We ran PBEsol at r2SCAN's lattice on interstitial H (Hᵢ) in C-type Sc₂O₃ (charge +1, C1 symmetry, local vibrational mode: the 3rd highest of 3, a bend or wag of H across its bond to O) and found that its harmonic frequency is 903 1/cm.